Formula, Space group, System, experimental value, Functional, Remark, Result
ordered Ta0.5Nb0.5Mo3, "P4/mmm, No. 123", -, -, HSE, -, average DOS within approximately ±0.2 eV of the Fermi level 0.380 states/eV per atom
CrTe2, Pa-3, -, -, HSE, doubtful, atomic volume 26.7 Å³/atom
RbMgH2F, "P4/mmm, No. 123", "+2.25% uniaxial strain along [110], other dimensions held", -, PBEsol+D4, without LO-TO splitting, ω_max(Γ) 1071 cm⁻¹
ordered GaP0.75As0.25, "P3m1, No. 156", -0.5% biaxial strain in the (11-20) plane, -, r2SCAN+D4, -, mean electronic dielectric constant ε_∞ 9.544; mean long-wavelength refractive index 3.089
KAlSi, "P6_3/mmc, No. 194", -, -, PET-OMat-S+D3(BJ) (machine-learned potential), -, lowest q = 0 optical phonon frequency ν_opt (minus sign if imaginary) 67.71 cm⁻¹; average lattice thermal conductivity at 300 K 7.904 W/m-K; κ_L perpendicular to c at 300 K 10.59 W/m-K; c-axis component of the lattice thermal conductivity tensor at 300 K 2.531 W/m-K; average lattice thermal conductivity of the isotopically pure crystal at 300 K 8.040 W/m-K
Co2B, "I4/mcm, No. 140", -, "saturation moment per atom = 0.507 μB (Al2Cu type, bulk magnetic measurements)", GGA-PBEsol, -, total magnetic moment per atom 0.60 Bohr magnetons per atom
Na2PbCl4, Cmmm, -, -, r²SCAN, -, lowest q = 0 optical phonon frequency ν_opt (minus sign if imaginary) 42.58 cm⁻¹; mean electronic dielectric constant ε_∞ 2.930; mean long-wavelength refractive index 1.712
Na4BaSb2, "R-3m, No. 166", on the lattice of Na4BaAs2, -, HSE, -, calculated bandgap energy 1.53 eV